Formula & Space group & Case & Theory & Remark & Result & observed \\
\hline
V$_{2}$B$_{3}$ & Cmcm & - & LDA & doubtful: it includes the strain energy of another functional's geometry & heat of formation -0.85 eV/atom & formation enthalpy -345.18 kJ/mol (298 K) \\
Sc$_{5}$Co$_{4}$Ga & P4/mmm & (110) slab, thickness t = 6.6 Å & PBEsol & - & total magnetic moment per atom 0.00 Bohr magnetons per atom & - \\
TaCoCuAl & F$\bar{4}$3m & - & MACE-MPA-0 (machine-learned potential) & - & isotropic aggregate V$_{P}$ 5.346 km/s; polycrystalline transverse sound velocity 2.378 km/s; elastic Debye temperature θ$_{D}$ 335.7 K & - \\
Ta$_{2}$W & I4/mmm & (001) slab, thickness t = 4.9 Å & HSE06 & doubtful & N(E) within ~0.2 eV of E$_{F}$ 0.576 states/eV per atom & - \\
AuCuAl & Ama2 & Pd atom occupying an Au lattice site (Pd$_{\mathrm{Au}}$), 1-in-12 replacement & PBEsol & - & substitution energy -0.65 eV & - \\
Nb$_{2}$Sn$_{2}$S$_{7}$Se & P3m1 & Bi atom occupying a Nb lattice site (Bi$_{\mathrm{Nb}}$) (next to 3 S and 3 Se), 1-in-6 replacement & LDA & - & N(E) within ~0.4 eV of E$_{F}$ 0.353 states/eV per atom & - \\
InGaP$_{2}$ & Cm & (010) slab, thickness t = 4.0 Å & HSE06 & - & electron affinity χ 3.39 eV & - \\
MgTi$_{3}$O$_{6}$ & R$\bar{3}$ & - & SevenNet-l3i5 (machine-learned potential) & - & cell volume per atom 11.1 Å^3/atom & - \\
KTlCdSnTe$_{4}$ & I222 & - & HISS & - & calculated min. direct gap 2.155 eV; hole effective mass (harmonic mean over directions) 0.671 m_e & - \\
AuTlS$_{2}$ & P4/mbm & (100) slab, thickness t = 3.7 Å & r2SCAN+SOC & - & ionization potential 5.18 eV & - \\
NbSe$_{2}$ (niobium diselenide) & P6$_{3}$/mmc & Si atom occupying a Se lattice site (Si$_{\mathrm{Se}}$) (site 2 of 2), 1-in-32 replacement & HSE06+D3(BJ) & - & N(E) within ~0.4 eV of E$_{F}$ 0.457 states/eV per atom & - \\
Sr$_{4}$Sn$_{3}$Si & Pmm2 & - & r2SCAN & - & cell parameter a 4.427 Å; unit-cell edge length b 5.030 Å; c-axis length 11.91 Å; ρ 4.599 g/cm3; average nearest-neighbor distance 3.126 Å; average distance d$_{avg}$ from Si to the 2 nearest atoms 2.780 Å & - \\
Hf$_{2}$S$_{3}$Te & Pm & - & HSE06+D3 & - & mean layer spacing 6.399 Å & - \\
ZrRhAs & F-43m & - & PBEsol & - & Voigt–Reuss–Hill shear modulus 63.55 GPa; Hill Young's modulus E$_{H}$ 168.8 GPa; stiffness matrix element C11 230.6 GPa; stiffness matrix element C12 130.1 GPa; stiffness matrix element C44 74.35 GPa; Poisson's ratio ν$_{H}$ in the Hill approximation 0.328 & - \\
Hf$_{3}$Zr$_{3}$VBi$_{2}$ & P31m & neutral vanadium self-interstitial, 27-site supercell, all Δμ = 0 relative to the elemental phases & HSE06 & doubtful: it includes the strain energy of another functional's geometry & energy of formation 2.62 eV & - \\
In$_{6}$Al$_{2}$N$_{5}$P$_{3}$ & P1 & Ge atom occupying an Al lattice site (Ge$_{\mathrm{Al}}$) (next to 1 N), 1-in-4 replacement & HSE06 & - & N(E) within ~0.4 eV of E$_{F}$ 0.076 states/eV per atom & - \\